DFT results

hydroxylated m-HfO$_{2}$($\bar{1}$11) surface (OH coverage: 2.3 nm⁻² terminal, 2.3 nm⁻² bridging), band of the rock of CH3 bonded to C (mixed with the C-C stretch of CH3 bonded to C; the lower in wavenumber of 2 such; one mode per cell) at the reacting site after the step OH* + EtSH → SEt* + H2O, slab model with a cell area of 1.3 nm²
functional: r²SCAN+rVV10
remark: the product may have lower forms
share of the named motion in the band: 49 %

amorphous SiO$_{2}$ with 4.1 OH/nm², band of the bend of OH bonded to Si (the lower in wavenumber of 2 such; one mode per cell) at the reacting site before the step O-H* + O-Hf(C5H5)(NMe2)2* → (O)2Hf(C5H5)(NMe2)* + HNMe2 (earlier: HfCp(NMe2)3 binds at O-H and loses NMe2 as HNMe2), slab model with a cell area of 1.5 nm²
functional: r²SCAN+rVV10
remark: one small patch, and a learned potential made the glass
share of the named motion in the band: 67 %

β-Si$_{3}$N$_{4}$(0001) with NH$_{2}$ and NH coverages of 6.0 and 6.0 nm⁻², band of the bend of NH bonded to two Si (the lower in wavenumber of 2 such; one mode per cell) at the reacting site after the step N-H* + MoF6 → N-MoF5* + HF, slab model with a cell area of 1.5 nm²
functional: r²SCAN+rVV10
remark: the product may have lower forms
share of the named motion in the band: 59 %

hydroxylated α-Al2O3(0001), with 15.3 bridging OH per nm², band of the umbrella of CH3 bonded to C (2 modes per cell) at the reacting site after the step O-H* + Hf(MeCp)2Me(OMe) → O-Hf(MeCp)2(OMe)* + CH4, 1.4 nm² cell
functional: r²SCAN+rVV10
remark: the product may have lower forms
share of the named motion in the band: 73 %

clean p(2×2)-reconstructed Si(100) surface with asymmetric dimers, band of the torsion of CH3 bonded to N (one mode per cell) at the reacting site after the step Hf(NEtMe)4 → Hf(NEtMe)3* + NEtMe*, slab model with a cell area of 1.2 nm²
functional: r²SCAN+rVV10
remark: the product may have lower forms
share of the named motion in the band: 73 %

dimerized 2×1 (100) surface of Si$_{0.5}$Ge$_{0.5}$ with one hydrogen atom chemisorbed on each dimer atom, band of the bend of SiH bonded to Ge and two Si (mixed with the bend of SiH bonded to two Ge and Si; 2 modes per cell), slab model with a cell area of 1.2 nm²
functional: r²SCAN+rVV10
remark: one random arrangement of the alloy
share of the named motion in the band: 63 %